* NiAg8 [I4/mmm]: DFT (PBEsol) density of states N(E) averaged over approximately E_F ± 0.2 eV 0.335 states/eV per atom, G_Hill 38.67 GPa, Hill Young's modulus E_H 105.3 GPa, single-crystal elastic constant C11 186.0 GPa, single-crystal elastic constant C12 78.67 GPa, single-crystal elastic constant C13 115.1 GPa
* AlCuTi2 [Amm2, no. 38]: DFT (PBEsol) mean atomic volume 15.2 Å3/atom